First-principles data

ferroelectric LiNbO₃ (R3c), Fᵢ center
functional: r²SCAN
remark: this charge state isn't settled
nearest-neighbour F–Li distance, charge state +7: 1.92 Å
nearest-neighbour F–Li distance, charge state +6: 1.90 Å
nearest-neighbour F–Li distance, charge state +4: 1.96 Å
nearest-neighbour F–Li distance, charge state -1: 1.87 Å
nearest-neighbour F–Li distance, charge state -2: 1.89 Å